First-principles data

[r2SCAN+rVV10] unsupported (011) nanosheet comprising 8 cationic layers of orthorhombic Pca21-HfO2, polarized along c, with Cl⁻ and H⁺ adsorbed on the positive and negative surfaces respectively, each at a coverage of 1 per 37 Å² (remark: not checked against measurements; the bare film is only metastable): energy change from the bare film (per pair of charges put on the faces, taking up HCl, negative if favorable) = -3.569 eV
[PBEsol on r2SCAN+rVV10 geometries] unsupported (010) nanosheet comprising 6 cationic layers of orthorhombic Pca21-ZrO2, P ∥ c, 4 H2O(ads) per face, 27 Å² cell (remark: the same calculation in r2SCAN+rVV10 missed its lab check; the bare film is only metastable): energy change from the bare film (per H2O taken up, negative if favorable) = -1.163 eV
[PBEsol on r2SCAN+rVV10 geometries] free-standing Hf0.5Zr0.5O2 slab (parent phase: tetragonal P42/nmc, orientation: (101), cation layers: 5), 3.6 × 3.6 × 5.2 Å cell setting, Hf/Zr ordered in alternate layers, 1 O removed per 45 Å² of each surface and 2 Cl added per atom removed (remark: not checked against measurements; the bare film is only metastable): energy change from the bare film (per O replaced by 2 Cl, taking up HCl and giving off H2O, negative if favorable) = -2.008 eV